Calculated properties

[ωB97X-D3(BJ)] gaseous Ir(EtCp)Cl2: dipole moment = 7.96 D
[HSE06 on r2SCAN+rVV10 geometries] h-BN-like Zn₀.₆₇Mg₀.₃₃O with 4.17% Hf and 4.17% compensating vacancies on the cation sublattice, constrained to be planar, cell and ions relaxed to zero stress, single Zn₂₈Mg₁₆Hf₂O₄₈ SQS cell (remark: this method missed its lab check): theoretical band gap (counting any defect levels) = 3.3 eV
[DFT-r2SCAN] MoP (molybdenum monophosphide) [No. 187], W diffusion by exchange with a vacancy, substituting for Mo, as a complex with a vacant Mo site (remark: this method missed its lab check; a structure wasn't relaxed in its final electronic state): activation energy of diffusion at a fixed vacancy concentration = 4.32 eV
[ωB97M-V/SMD//B3LYP-D4 with no outer waters] aqueous conversion of [Ru(C2H7NO)2(H2O)2]²⁺ (octahedral, singlet, ligand bound by 2 alcohol OH and 2 amine N, protonated at coordinated alcohol O ×2) to [Ru(C2H7NO)2(H2O)3]²⁺ (octahedral, singlet, ligand bound by 1 alcohol OH and 2 amine N, protonated at alcohol O and coordinated alcohol O), balanced by liquid water; ligand, in any protonation state: ethanolamine (remark: not checked against measurements): standard Gibbs energy change at 25 °C = 19.7 kJ/mol